Computed values

According to HSE06, AlBiO3 (C2/m) has a ⟨d⟩ from the Al site to its 6 NNs of 1.935 angstrom.
At the r²SCAN level, YSc2AlN4 (Cm) shows a ⟨d⟩ from the Al site to its 6 NNs of 2.206 angstrom.
According to HSE06, Y4GaAlN6 (C2/m) has a ⟨d⟩ from the Al site to its 6 NNs of 2.203 angstrom.
At the r²SCAN level, Al2Zr2Se3S3 (Pm) shows a ⟨d⟩ from the Al site to its 6 NNs of 2.509 angstrom.
At the r²SCAN level, Al2ZrTaN4 (P2/m) shows a ⟨d⟩ from the Al site to its 6 NNs of 2.040 angstrom.
At the r²SCAN level, AgAlS2O8 (C2/m) shows a ⟨d⟩ from the Al site to its 6 NNs of 1.881 angstrom.
At the r²SCAN level, LaY4AlO9 (Cm) shows a ⟨d⟩ from the Al site to its 6 NNs of 2.311 angstrom.